Q: What does DFT (r2SCAN) give for Sc6Mg3O (space group R-3m)?
A: The ρ is 2.79 g/cc, the decomposition energy (negative if stable) is 82 meV per atom, the cohesive energy is 3.81 eV per atom and the density of states at the Fermi level is 0.85 per eV per atom.

Q: What does r2SCAN+rVV10 give for La2CdSi2 (space group P4/mbm, tetragonal)?
A: The ρ is 5.92 g/cc, the decomposition energy (negative if stable) is -1 meV per atom, the cohesive energy is 4.60 eV per atom and the density of states at the Fermi level is 0.43 per eV per atom.

Task: estimate the DFT (r2SCAN) result for Lu2ZrO5 (space group C2/m, monoclinic).
Answer: ρ 8.21 g/cc, decomposition energy (negative if stable) 91 meV per atom and cohesive energy 7.31 eV per atom

Q: What does DFT (r2SCAN) give for RaCa2Y6O12 (space group P-6)?
A: The ρ is 5.56 g/cc, the decomposition energy (negative if stable) is 35 meV per atom and the cohesive energy is 6.66 eV per atom.

Task: estimate the hybrid DFT (HSE06) result for Pr3O4Br (space group Cmcm, orthorhombic).
Answer: ρ 5.81 g/cc and decomposition energy (negative if stable) -15 meV per atom

Q: What does r2SCAN+rVV10 give for La3Ni2Si2N3 (space group I4/mmm)?
A: The ρ is 6.64 g/cc, the decomposition energy (negative if stable) is -6 meV per atom, the cohesive energy is 5.96 eV per atom and the density of states at the Fermi level is 0.38 per eV per atom.

Task: estimate the DFT (r2SCAN) result for Li3SbS4 (space group Pmn21).
Answer: ρ 2.56 g/cc, decomposition energy (negative if stable) -30 meV per atom and cohesive energy 3.38 eV per atom

Q: What does DFT (r2SCAN) give for orthorhombic LaInO3?
A: The ρ is 7.12 g/cc, the decomposition energy (negative if stable) is -31 meV per atom and the cohesive energy is 5.76 eV per atom.

Q: What does DFT (r2SCAN) give for Hg3BeSe4 (space group I-42m, tetragonal)?
A: The ρ is 7.47 g/cc, the decomposition energy (negative if stable) is 29 meV per atom and the cohesive energy is 2.31 eV per atom.

Task: estimate the DFT (r2SCAN) result for Mo6Fe11C5 (space group C2/m, monoclinic).
Answer: ρ 8.44 g/cc, decomposition energy (negative if stable) 139 meV per atom, cohesive energy 5.54 eV per atom and density of states at the Fermi level 0.57 per eV per atom

Task: estimate the DFT (r2SCAN) result for SiS (space group Cmcm).
Answer: ρ 2.14 g/cc, decomposition energy (negative if stable) 80 meV per atom and cohesive energy 4.30 eV per atom
Experimentally, SiS (phase not stated) has a density of 1.853 g/cm³ (288 K).

Task: estimate the DFT (r2SCAN) result for GeNb2O6 (space group C2/c).
Answer: ρ 5.17 g/cc, decomposition energy (negative if stable) 23 meV per atom and cohesive energy 6.28 eV per atom

Q: What does DFT (r2SCAN) give for AuPb3 (space group Pm-3m, cubic)?
A: The ρ is 12.52 g/cc, the decomposition energy (negative if stable) is 118 meV per atom, the cohesive energy is 2.92 eV per atom and the density of states at the Fermi level is 0.49 per eV per atom.
Experiment gives AuPb3 (tetragonal, I-42m) a density of 12.8 g/cm³.

Task: estimate the DFT (r2SCAN) result for Ti3C2 MXene (space group P63/mmc, hexagonal).
Answer: ρ 4.53 g/cc, decomposition energy (negative if stable) 89 meV per atom, cohesive energy 6.67 eV per atom and density of states at the Fermi level 0.27 per eV per atom

Q: What does DFT (r2SCAN) give for Bi2O2Te (space group I4/mmm, tetragonal)?
A: The ρ is 9.43 g/cc, the decomposition energy (negative if stable) is -7 meV per atom and the cohesive energy is 3.46 eV per atom.

Q: What does DFT (r2SCAN) give for Sr2CoAl8 (space group P4/mmm, tetragonal)?
A: The ρ is 3.45 g/cc, the decomposition energy (negative if stable) is 278 meV per atom, the cohesive energy is 3.44 eV per atom and the density of states at the Fermi level is 0.32 per eV per atom.

Task: estimate the DFT (r2SCAN) result for Ti5B6 (space group Cmmm, orthorhombic).
Answer: ρ 4.59 g/cc, decomposition energy (negative if stable) 3 meV per atom, cohesive energy 6.46 eV per atom and density of states at the Fermi level 0.36 per eV per atom

Q: What does DFT (r2SCAN) give for Sc5P4S (space group I4/m, tetragonal)?
A: The ρ is 3.40 g/cc, the decomposition energy (negative if stable) is -1 meV per atom, the cohesive energy is 5.49 eV per atom and the density of states at the Fermi level is 0.19 per eV per atom.

Task: estimate the DFT (r2SCAN) result for RbCuHfTe3 (space group P21/m, monoclinic).
Answer: ρ 6.13 g/cc, decomposition energy (negative if stable) -12 meV per atom and cohesive energy 3.89 eV per atom

Q: What does r2SCAN+rVV10 give for In5PbSb3Te (space group P1)?
A: The ρ is 5.93 g/cc, the decomposition energy (negative if stable) is 56 meV per atom, the cohesive energy is 2.88 eV per atom and the density of states at the Fermi level is 0.00 per eV per atom.

Q: What does DFT (r2SCAN) give for cubic SrCoO3?
A: The ρ is 5.88 g/cc, the decomposition energy (negative if stable) is 95 meV per atom, the cohesive energy is 4.95 eV per atom and the density of states at the Fermi level is 0.52 per eV per atom.
In the lab, SrCoO3 (Pm-3m) shows a density of 5.605 g/cm³ (perovskite, from unit-cell volume).

Task: estimate the r2SCAN+D4 result for Sb4As3 (space group R-3m, rhombohedral).
Answer: ρ 6.31 g/cc, decomposition energy (negative if stable) 18 meV per atom and density of states at the Fermi level 0.11 per eV per atom

Task: estimate the r2SCAN+U result for DyCrO3 (space group Pnma, orthorhombic).
Answer: ρ 7.99 g/cc and decomposition energy (negative if stable) -67 meV per atom
Experiment gives DyCrO3 (Pnma) a density of 7850 kg/m³.

Q: What does DFT (r2SCAN) give for Ba2SrZn2P4 (space group C2/m, monoclinic)?
A: The ρ is 4.59 g/cc, the decomposition energy (negative if stable) is 4 meV per atom and the cohesive energy is 3.51 eV per atom.

Q: What does DFT (r2SCAN) give for MnTe (space group F-43m, cubic)?
A: The ρ is 4.83 g/cc, the decomposition energy (negative if stable) is 21 meV per atom and the cohesive energy is 3.34 eV per atom.
In the lab, MnTe (P63/mmc) shows a cohesive energy of 585 kJ/mol (heats of formation). In the lab, MnTe (hexagonal, P63/mmc) shows a density of 6 g/cm³ (298 K).

Q: What does DFT (r2SCAN) give for Dy5As4S (space group I4/m)?
A: The ρ is 8.01 g/cc, the decomposition energy (negative if stable) is -1 meV per atom and the density of states at the Fermi level is 0.18 per eV per atom.

Q: What does r2SCAN+rVV10 give for AgCuAl2Te2Se2 (space group C2, monoclinic)?
A: The ρ is 5.18 g/cc, the decomposition energy (negative if stable) is 35 meV per atom and the cohesive energy is 3.68 eV per atom.

Q: What does r2SCAN+rVV10 give for B1 BaO?
A: The ρ is 6.06 g/cc, the decomposition energy (negative if stable) is -513 meV per atom and the cohesive energy is 5.37 eV per atom.
Measurements on it find a density of 6.02 g/cm³ (halite type) and a cohesive energy of 5.09 eV per atom (298.15 K, enthalpy of atomisation at 298 K).

Q: What does r2SCAN+rVV10 give for Ra3SbO (space group Pm-3m)?
A: The ρ is 7.92 g/cc, the decomposition energy (negative if stable) is 88 meV per atom, the cohesive energy is 3.72 eV per atom and the density of states at the Fermi level is 0.50 per eV per atom.

Q: What does DFT (r2SCAN) give for HfZrO4 (space group P21/c)?
A: The ρ is 7.27 g/cc, the decomposition energy (negative if stable) is 52 meV per atom and the cohesive energy is 7.62 eV per atom.

Task: estimate the DFT (r2SCAN) result for V5GeSi2 (space group I4/mcm).
Answer: ρ 6.01 g/cc, decomposition energy (negative if stable) 33 meV per atom, cohesive energy 5.10 eV per atom and density of states at the Fermi level 0.54 per eV per atom

Task: estimate the DFT (r2SCAN) result for BiGaTeO6 (space group P312, trigonal).
Answer: ρ 7.21 g/cc, decomposition energy (negative if stable) -19 meV per atom and cohesive energy 4.20 eV per atom